gas-phase reaction CH3CH2OH → CH2OH + CH3 by RPBE//PBE0-D3(BJ) (remark: not checked against measurements) -> reaction enthalpy at 298 K 323.4 kJ/mol
the gas-phase reaction SiMe3(NEtMe) → SiHMe3 + MeN=CHMe by ωB97M-V//PBE0-D3(BJ) (remark: not checked against measurements) -> reaction enthalpy at 298 K 129.5 kJ/mol, reaction free energy at 298 K and 1 bar 80 kJ/mol, reaction free energy at 500 K and 1 bar 45 kJ/mol, reaction free energy at 700 K and 1 bar 10 kJ/mol
gas-phase reaction TiCp(NMe2)3 + NH3 → Ti(NH2)(NMe2)3 + CpH by PBE0-D3(BJ) (remark: not checked against measurements) -> reaction enthalpy at 298 K 64.3 kJ/mol, ΔS_rxn at 298 K and 1 bar 59 J/(mol K)
gas-phase HCl activation by Pt(PF3)3 through oxidative addition to yield PtHCl(PF3)3 by ωB97M-V//ωB97X-D3(BJ) (remark: this method missed its lab check on transition metals' reaction enthalpies; the path may end in a higher isomer of the product) -> enthalpy of reaction at 298 K -22.3 kJ/mol, free enthalpy of reaction ΔrG at 100 °C and 1 bar 34.6 kJ/mol, free enthalpy of reaction ΔrG at 200 °C and 1 bar 50.5 kJ/mol, free enthalpy of reaction ΔrG at 300 °C and 1 bar 66.4 kJ/mol, free enthalpy of reaction ΔrG at 400 °C and 1 bar 82.3 kJ/mol
gas-phase reaction Mo(PhEt)2 → Mo(cyclo[C(CH2)CHCHCHCHCH])(PhEt) + CH3, PhEt: ethylbenzene by r²SCAN+rVV10//PBE0-D3(BJ) (remark: not checked against measurements) -> reaction enthalpy at 298 K 282.2 kJ/mol
gas-phase reaction TiCl3(NHEt) → TiCl3(NH2) + C2H4 by PBE0-D3(BJ) (remark: not checked against measurements) -> reaction enthalpy at 298 K 98.1 kJ/mol, ΔS_rxn at 298 K and 1 bar 165 J/(mol K)
the gas-phase oxidative addition W(CO)5 + HCl → WHCl(CO)5 by r²SCAN-D4//ωB97X-D3(BJ) (remark: the same calculation in ωB97M-V missed its lab check on transition metals' reaction enthalpies) -> enthalpy of reaction at 298 K -88.2 kJ/mol
gas-phase reaction WCl4 → WCl3 + Cl by rev-vdW-DF2//PBE0-D3(BJ) -> reaction enthalpy at 298 K 387.3 kJ/mol
protonolysis channel of the gas-phase AlF3 + CH3CH(CH3)OH reaction leading to Al(CH3CH(CH3)O)F2 + HF by PBE0-D3(BJ)//ωB97X-D3(BJ) -> enthalpy of reaction at 298 K 36.2 kJ/mol
gas-phase reaction Al(CH3CH(CH2)CH3)2(CH3O) → Al(CH3CH(CH2)CH3)(CH3CHCH2)(CH3O) + CH3 by PBE0-D3(BJ) (remark: not checked against measurements) -> reaction enthalpy at 298 K 316.7 kJ/mol, ΔS_rxn (298 K, 1 bar) 177 J/(mol K)
O-transfer channel of the gas-phase Ru(C6H6) + N2O reaction leading to RuO(C6H6) + N2 by ωB97M-V//ωB97X-D3(BJ) (ωB97X-V for some structures) (remark: this method missed its lab check on transition metals' reaction enthalpies) -> enthalpy of reaction at 298 K -327.7 kJ/mol, free enthalpy of reaction ΔrG at 100 °C and 1 bar -328.8 kJ/mol, free enthalpy of reaction ΔrG at 200 °C and 1 bar -328.7 kJ/mol, free enthalpy of reaction ΔrG at 300 °C and 1 bar -328.6 kJ/mol, free enthalpy of reaction ΔrG at 400 °C and 1 bar -328.5 kJ/mol
protonolysis channel of the gas-phase TiBr4 + (CH3)3CNH2 reaction leading to Ti((CH3)3CNH)Br3 + HBr by ωB97M-V//ωB97X-D3(BJ) (remark: this method missed its lab check on transition metals' reaction enthalpies) -> enthalpy of reaction at 298 K 28.5 kJ/mol, free enthalpy of reaction ΔrG at 100 °C and 1 bar 30.3 kJ/mol, free enthalpy of reaction ΔrG at 200 °C and 1 bar 31.2 kJ/mol, free enthalpy of reaction ΔrG at 300 °C and 1 bar 32.0 kJ/mol, free enthalpy of reaction ΔrG at 400 °C and 1 bar 32.8 kJ/mol
gas-phase reaction AlHCl2 → AlHCl + Cl by RPBE//PBE0-D3(BJ) (remark: not checked against measurements) -> reaction enthalpy at 298 K 454.0 kJ/mol
gas-phase reaction HfI4 + NH3 → HfI3(NH2) + HI by ωB97M-V//PBE0-D3(BJ) (remark: not checked against measurements) -> reaction enthalpy at 298 K 52.9 kJ/mol, reaction free energy at 298 K and 1 bar 39 kJ/mol, reaction free energy at 500 K and 1 bar 28 kJ/mol, reaction free energy at 700 K and 1 bar 16 kJ/mol
gas-phase insertion pathway from WOCl4 + SiH2 to WO(SiH2Cl)Cl3 by PW6B95-D3(BJ)//ωB97X-D3(BJ) (remark: the same calculation in ωB97M-V missed its lab check on transition metals' reaction enthalpies) -> enthalpy of reaction at 298 K -255.9 kJ/mol
gas-phase ligand exchange between TiF4 and AlH(CH3)2 to form TiHF3 and Al(CH3)2F by PW6B95-D3(BJ)//ωB97X-D3(BJ) (remark: not checked against measurements) -> enthalpy of reaction at 298 K -0.8 kJ/mol
gas-phase ligand exchange SiH(N(CH3)2)3 + AlH3 → SiH2(N(CH3)2)2 + AlH2(N(CH3)2) by r²SCAN-D4//ωB97X-D3(BJ) (remark: not checked against measurements) -> enthalpy of reaction at 298 K -32.2 kJ/mol
the gas-phase reaction Mg(thd)2 + H2O → Mg(OH)(thd) + Hthd, thd: 2,2,6,6-tetramethyl-3,5-heptanedionato by ωB97M-V//PBE0-D3(BJ) (remark: not checked against measurements) -> reaction enthalpy at 298 K 137.8 kJ/mol, reaction free energy at 298 K and 1 bar 118 kJ/mol, reaction free energy at 500 K and 1 bar 102 kJ/mol, reaction free energy at 700 K and 1 bar 85 kJ/mol
gas-phase reaction InH2(tBu) → InH3 + Me2C=CH2 by ωB97M-V//PBE0-D3(BJ) (remark: not checked against measurements) -> reaction enthalpy at 298 K 66.9 kJ/mol, reaction free energy at 298 K and 1 bar 27 kJ/mol, reaction free energy at 500 K and 1 bar -2 kJ/mol, reaction free energy at 700 K and 1 bar -29 kJ/mol
gas-phase reaction Hdmpd → dmpd + H, Hdmpd: 2,4-dimethyl-1,3-pentadiene, dmpd: 2,4-dimethylpentadienyl by rev-vdW-DF2//PBE0-D3(BJ) (remark: not checked against measurements) -> reaction enthalpy at 298 K 338.7 kJ/mol
the gas-phase reaction Al(CH3)BrCl → AlCl + CH3Br by rev-vdW-DF2//PBE0-D3(BJ) (remark: not checked against measurements) -> reaction enthalpy at 298 K 257.9 kJ/mol
gas-phase reaction Al(CH3)3 + SiH(OSiH3)3 → AlH(CH3)2 + Si(CH3)(OSiH3)3, second reactant: a molecular model of a hydride; surface modeled: silica by r²SCAN-D4//ωB97X-D3(BJ) (remark: not checked against measurements) -> enthalpy of reaction at 298 K -14.7 kJ/mol
the gas-phase reaction Ta(CH3O)5 → Ta(CH3O)4 + CH3O by r²SCAN-D4//PBE0-D3(BJ) (remark: not checked against measurements) -> reaction enthalpy at 298 K 409.7 kJ/mol
the gas-phase reaction WEt6 + H2O → WEt5(OH) + C2H6 by ωB97M-V//PBE0-D3(BJ) (remark: not checked against measurements) -> reaction enthalpy at 298 K -142.1 kJ/mol, reaction free energy at 298 K and 1 bar -144 kJ/mol, reaction free energy at 500 K and 1 bar -146 kJ/mol, reaction free energy at 700 K and 1 bar -148 kJ/mol
gas-phase SiH4 activation by MoI4 through oxidative addition to yield MoH(SiH3)I4 by ωB97M-V//ωB97X-D3(BJ) (remark: this method missed its lab check on transition metals' reaction enthalpies; a species has a lower, rearranged form) -> enthalpy of reaction at 298 K 157.3 kJ/mol, free enthalpy of reaction ΔrG at 100 °C and 1 bar 209.9 kJ/mol, free enthalpy of reaction ΔrG at 200 °C and 1 bar 223.6 kJ/mol, free enthalpy of reaction ΔrG at 300 °C and 1 bar 237.0 kJ/mol, free enthalpy of reaction ΔrG at 400 °C and 1 bar 250.1 kJ/mol
gas-phase conversion of HfF4 to Hf(SiHCl2)F3 via silylation by SiH2Cl2 with release of HF by ωB97M-V//ωB97X-D3(BJ) (remark: not checked against measurements) -> enthalpy of reaction at 298 K 218.6 kJ/mol, free enthalpy of reaction ΔrG at 100 °C and 1 bar 218.4 kJ/mol, free enthalpy of reaction ΔrG at 200 °C and 1 bar 219.0 kJ/mol, free enthalpy of reaction ΔrG at 300 °C and 1 bar 219.5 kJ/mol, free enthalpy of reaction ΔrG at 400 °C and 1 bar 220.1 kJ/mol
gas-phase ligand exchange between Rh(CH2CHCH2)3 and BCl3 to form Rh(CH2CHCH2)2Cl and BCl2CH2CHCH2 by r²SCAN-D4//ωB97X-D3(BJ) (remark: not checked against measurements) -> enthalpy of reaction at 298 K 19.5 kJ/mol
gas-phase ligand exchange between SnCl4 and AlH(CH3)2 to form SnHCl3 and Al(CH3)2Cl by PW6B95-D3(BJ)//ωB97X-D3(BJ) (remark: not checked against measurements) -> enthalpy of reaction at 298 K -103.0 kJ/mol
gas-phase conversion of ZnCl2 to Zn(NH2NH)Cl via protonolysis by N2H4 with release of HCl by PBE0-D3(BJ)//ωB97X-D3(BJ) -> enthalpy of reaction at 298 K 111.9 kJ/mol
gas-phase reaction SiMe3Cl + NH3 → SiMe3(NH2) + HCl by r²SCAN-D4//PBE0-D3(BJ) -> reaction enthalpy at 298 K 59.3 kJ/mol
gas-phase reaction NH3 + SiF(OSiH3)3 → HF + Si(NH2)(OSiH3)3, second reactant: a molecular model of a fluoride; surface modeled: silica by CCSD(T)//ωB97X-D3(BJ) (remark: not checked against measurements) -> enthalpy of reaction at 298 K 83.7 kJ/mol
gas-phase reaction InMe2(NiPr2) → InMe2(NHiPr) + propene by r²SCAN-D4//PBE0-D3(BJ) (remark: not checked against measurements) -> reaction enthalpy at 298 K 65.7 kJ/mol